α-AlF₃(011̄2) carrying one AlF₃ adspecies, ligand transfer F* + Si(CH3)3(NMe2) → NMe2* + SiF(CH3)3, which hands NMe2 to the added Al atom (originally bonded to 5 F), 1.92 nm² supercell by r²SCAN+rVV10 (remark: the product has a lower form) => length of the new N-Al bond in the product 1.75 Å